DFT results

[AM05] rock salt SnAs (No. 225): enthalpy of formation = -0.08 eV per atom
[SevenNet-l3i5+D3(BJ) (machine-learned potential)] In4Te5O (Cm): enthalpy of formation = -0.37 eV per atom